compound & symmetry & method & result & lab value \\
\hline
tetragonal AlSF & P42/mmc, tetragonal & PBEsol & density 3.07 g/cm³; energy above competing phases 27 meV/atom & - \\
tetragonal Ta3W4C3 & I4/mmm, tetragonal & r²SCAN & density 16.62 g/cm³; cohesive energy 8.27 eV/atom; states at Fermi level 0.27 per eV per atom & - \\
Ni5Zn3GaAs & Cm & r2SCAN+rVV10 & density 8.96 g/cm³; energy above competing phases 53 meV/atom; cohesive energy 3.81 eV/atom; states at Fermi level 0.47 per eV per atom & - \\
trigonal KTh2Te2Se & P-3m1, trigonal & PBEsol & density 7.31 g/cm³; energy above competing phases -27 meV/atom; states at Fermi level 0.50 per eV per atom & - \\
W2B3 & Cmcm & r²SCAN & density 14.17 g/cm³; energy above competing phases 180 meV/atom; cohesive energy 7.09 eV/atom; states at Fermi level 0.35 per eV per atom & - \\
ZrO2 & Pbca & r²SCAN & density 5.77 g/cm³; energy above competing phases -360 meV/atom; cohesive energy 7.53 eV/atom & ZrO2 (baddeleyite, P21/c): density 5.89 g/cm³; ZrO2 (monoclinic, P21/c): cohesive energy 7.63 eV per atom (atomization enthalpy at 298 K, thermochemical cycle) \\
tetragonal ThCoGeN & P4/nmm, tetragonal & r²SCAN & density 9.01 g/cm³; energy above competing phases -20 meV/atom; cohesive energy 5.86 eV/atom; states at Fermi level 0.29 per eV per atom & - \\
monoclinic IrBi2 & P21/c, monoclinic & r²SCAN & density 13.48 g/cm³; energy above competing phases -2 meV/atom; cohesive energy 3.95 eV/atom; states at Fermi level 0.08 per eV per atom & - \\
monoclinic NaCaScWO6 & P21, monoclinic & r2SCAN+U & density 5.44 g/cm³; energy above competing phases -6 meV/atom & - \\
rhombohedral HfCdB & R-3m, rhombohedral & r²SCAN & density 10.64 g/cm³; energy above competing phases -11 meV/atom; cohesive energy 5.14 eV/atom; states at Fermi level 0.30 per eV per atom & - \\
rhombohedral ordered Hf0.25Ti0.75C & R-3m, rhombohedral & r²SCAN & density 7.15 g/cm³; energy above competing phases 38 meV/atom; cohesive energy 7.33 eV/atom; states at Fermi level 0.13 per eV per atom & - \\
rhombohedral Fr2O & R-3m, rhombohedral & r2SCAN+rVV10 & density 7.40 g/cm³; energy above competing phases -179 meV/atom & - \\
monoclinic Mg16Zr7SbO32 & P2/m, monoclinic & r²SCAN & density 3.81 g/cm³; energy above competing phases 111 meV/atom; cohesive energy 5.94 eV/atom & - \\
monoclinic TlY7Sc8O16(O2)8 & Cm, monoclinic & r²SCAN & density 5.00 g/cm³; energy above competing phases 86 meV/atom; cohesive energy 6.17 eV/atom & - \\
Ag2Te & Fd-3m & r2SCAN+rVV10 & density 7.61 g/cm³; energy above competing phases 163 meV/atom; cohesive energy 2.85 eV/atom; states at Fermi level 0.16 per eV per atom & Ag2Te (P21/c): cohesive energy 2.82 eV per atom (heats of formation); Ag2Te (hessite, P21/c): density 8.5 g/cm³ \\
CuNbO3 & R-3 & r²SCAN & density 5.97 g/cm³; energy above competing phases 106 meV/atom; cohesive energy 5.84 eV/atom & - \\
orthorhombic Rb3VSe4 & Pnma, orthorhombic & r2SCAN+rVV10 & density 3.91 g/cm³; energy above competing phases -66 meV/atom; cohesive energy 3.55 eV/atom & - \\
monoclinic Nb29Se6S4 & C2/m, monoclinic & r²SCAN & density 7.40 g/cm³; energy above competing phases 20 meV/atom; cohesive energy 5.99 eV/atom; states at Fermi level 0.66 per eV per atom & - \\
hexagonal Ti3CrC4 & P63/mmc, hexagonal & r²SCAN & density 5.26 g/cm³; energy above competing phases 18 meV/atom; cohesive energy 6.72 eV/atom; states at Fermi level 0.08 per eV per atom & - \\
tetragonal BaZrP2 & I4/mcm, tetragonal & r²SCAN & density 4.40 g/cm³; energy above competing phases 302 meV/atom; cohesive energy 4.72 eV/atom & - \\
cubic ThCo & Pm-3m, cubic & r²SCAN & density 11.05 g/cm³; energy above competing phases 135 meV/atom; cohesive energy 5.37 eV/atom; states at Fermi level 0.63 per eV per atom & - \\
Os3AsP5 & Pmn21 & r2SCAN+rVV10 & density 9.81 g/cm³; energy above competing phases 12 meV/atom; cohesive energy 5.72 eV/atom & - \\
tetragonal Be7C2N2 & P-4m2, tetragonal & r²SCAN & density 2.56 g/cm³; cohesive energy 5.32 eV/atom & - \\
tetragonal InP & P42/mnm, tetragonal & r2SCAN+rVV10 & density 4.51 g/cm³; energy above competing phases 79 meV/atom; cohesive energy 3.37 eV/atom & InP (F-43m): density 4.8 g/cm³ (given as specific gravity), cohesive energy 3.48 eV per atom \\
cubic PtGeTe & P213, cubic & r2SCAN+rVV10 & density 10.65 g/cm³; energy above competing phases 24 meV/atom; cohesive energy 4.71 eV/atom & - \\
FeCu & P4/nmm & r²SCAN & density 8.41 g/cm³; cohesive energy 4.16 eV/atom; states at Fermi level 0.791 per eV per atom & - \\
cubic ordered Ge0.625Si0.375 & P-43m, cubic & r²SCAN & density 4.29 g/cm³; energy above competing phases 11 meV/atom; cohesive energy 4.16 eV/atom & - \\
CsAg2AsSe3S & Ama2 & r²SCAN & density 4.42 g/cm³; energy above competing phases 71 meV/atom; cohesive energy 2.87 eV/atom & - \\
monoclinic K2Cu2ThS4 & C2/m, monoclinic & r²SCAN & density 4.51 g/cm³; energy above competing phases 1 meV/atom; cohesive energy 4.45 eV/atom & - \\
tetragonal Rb4Ir4Pt4Ge3SiAs4 & P4mm, tetragonal & r²SCAN & density 8.70 g/cm³; energy above competing phases 55 meV/atom; cohesive energy 4.61 eV/atom; states at Fermi level 0.40 per eV per atom & - \\
hexagonal Dy(OH)3 & - & r2SCAN+rVV10 & density 6.01 g/cm³; energy above competing phases -27 meV/atom & density 5780 kg/m³ (hexagonal) \\
monoclinic Mg2HfTiPd4Cd2 & C2/m, monoclinic & r²SCAN & density 8.84 g/cm³; cohesive energy 3.84 eV/atom; states at Fermi level 0.336 per eV per atom & - \\